formula, space group, case, theory, remark, result
CoIr2, P-3m1, biaxially strained by +3% in the (0001) plane, DFT-PBEsol, -, DOS within ~0.2 eV of EF 1.145 states/eV per atom; mean Fermi velocity ⟨vF⟩ 4.318 10⁵ m/s; spin polarisation near the Fermi level -21.06 %; largest local magnetic moment (spin contribution) 1.638 μB; strain energy per atom 49.47 meV atom⁻¹; mean in-plane normal stress in the tension-positive convention 19.14 GPa
TiCrAlC, P-3m1, biaxially strained by -1% in the (0001) plane, DFT-PBE, -, DOS within ~0.2 eV of EF 0.493 states/eV per atom; strain energy per atom 2.666 meV atom⁻¹; mean in-plane normal stress in the tension-positive convention -3.390 GPa
Hf2TiNbN4, Cmmm, "+1% biaxial strain parallel to (001), zero out-of-plane strain", DFT-PBEsol, -, DOS within ~0.2 eV of EF 0.408 states/eV per atom; strain energy per atom 4.383 meV atom⁻¹; mean in-plane normal stress in the tension-positive convention 6.814 GPa
CaTl2Si2, P4mm, biaxially strained by -1% in the (110) plane, r²SCAN+D3(BJ), doubtful, DOS within ~0.2 eV of EF 0.215 states/eV per atom
BaSrHgAs2, P3m1, +3% strain applied along the [1-100] axis, DFT-PBE, doubtful, DOS within ~0.2 eV of EF 0.108 states/eV per atom
FeCo2Ni, P4/mmm, biaxially strained by +1% in the (100) plane, revTPSS, -, DOS within ~0.2 eV of EF 0.807 states/eV per atom; mean Fermi velocity ⟨vF⟩ 3.452 10⁵ m/s; spin polarisation near the Fermi level -62.66 %; largest local magnetic moment (spin contribution) 2.657 μB
ZrTiN2, P4/mmm, -, DFT-PBE, -, DOS within ~0.2 eV of EF 0.431 states/eV per atom
Sr2TiVO6, P4/mmm, -, DFT-PBEsol, -, DOS within ~0.2 eV of EF 0.253 states/eV per atom; spin polarisation near the Fermi level 36.05 %; largest local magnetic moment (spin contribution) 0.375 μB
PdTa2S4Se2, -, sheet, DFT-r2SCAN, -, DOS within ~0.2 eV of EF 0.126 states/eV per atom
Ta2VC3, Immm, biaxially strained by +1.5% in the (100) plane, rev-vdW-DF2, -, DOS within ~0.2 eV of EF 0.424 states/eV per atom
Co2NiSi6, P-3m1, at 8 GPa, DFT (LDA), -, DOS within ~0.2 eV of EF 0.211 states/eV per atom
rock-salt ZrN, Fm-3m, biaxially strained by +1% in the (001) plane, DFT-r2SCAN, -, DOS within ~0.2 eV of EF 0.332 states/eV per atom; mean Fermi velocity ⟨vF⟩ 10.19 10⁵ m/s; strain energy per atom 4.381 meV atom⁻¹; mean in-plane normal stress in the tension-positive convention 5.823 GPa